α-quartz SiO2(0001) with 9.7 F per nm², etch step (*O)2SiF2 + HCl(g) → (*O)SiClF2 + *OH (HCl breaking the Si-O back bond), 1.44 nm² cell
functional: transition-state theory on HSE06-D3(BJ)//r²SCAN+rVV10 with a CCSD(T) cluster correction
remark: r2SCAN+rVV10 missed its lab check on barriers
log10 reaction rate (s⁻¹ per free site, from gas, 1 Torr, 25 °C): -24.3
log10 reaction rate (s⁻¹ per free site, from gas, 1 Torr, 250 °C): -12.9
log10 reaction rate (s⁻¹ per free site, from gas, 1 Torr, 600 °C): -6.8
base-10 logarithm of the first-order rate constant in s⁻¹ for reaction of the adsorbed reactant at 25 °C: -18.1
base-10 logarithm of the first-order rate constant in s⁻¹ for reaction of the adsorbed reactant at 250 °C: -5.7

chlorine-covered silicon (111) surface, reaction SiH4(g) + Cl* → H* + SiH3Cl(g) (exchange with a surface group; the two bonds swap partners) at a surface Si atom, 1.15 nm² surface cell
functional: transition-state theory on HSE06-D3(BJ)//r²SCAN+rVV10 with a CCSD(T) cluster correction
remark: not checked against measurements
base-10 logarithm of the per-site rate (s⁻¹, per free site) of barrier crossing from the gas at 1 Torr and 400 °C: -14.1
base-10 logarithm of the per-site rate (s⁻¹, per free site) of barrier crossing from the gas at 1 Torr and 600 °C: -10.3
base-10 logarithm of the per-site rate (s⁻¹, per free site) of barrier crossing from the gas at 1 Torr and 800 °C: -7.9
base-10 logarithm of the per-site rate (s⁻¹, per free site) of barrier crossing from the gas at 1 Torr and 1000 °C: -6.2

(2×1) Si0.5Ge0.5(100) with one fluorine atom chemisorbed on each atom of the surface dimers, etch step (*Ge)(*Si)SiF2 + HF(g) → (*Ge)SiF3 + *SiH (HF breaking the Si-Si back bond; once the site has reacted with 1 F2), at the Si that starts bonded to F at 1.59, F at 1.59, Si at 2.34 and Ge at 2.38 Å, whose 2.34 Å bond breaks, 1.22 nm² cell
functional: transition-state theory on HSE06-D3(BJ)//r²SCAN+rVV10
remark: r2SCAN+rVV10 missed its lab check on barriers; one random arrangement of the alloy
log10 reaction rate (s⁻¹ per free site, from gas, 1 Torr, 25 °C): -16.9
log10 reaction rate (s⁻¹ per free site, from gas, 1 Torr, 250 °C): -8.7
log10 reaction rate (s⁻¹ per free site, from gas, 1 Torr, 600 °C): -4.2
base-10 logarithm of the first-order rate constant in s⁻¹ for reaction of the adsorbed reactant at 25 °C: -12.8
base-10 logarithm of the first-order rate constant in s⁻¹ for reaction of the adsorbed reactant at 250 °C: -2.1
base-10 logarithm of the first-order rate constant in s⁻¹ for reaction of the adsorbed reactant at 600 °C: 3.6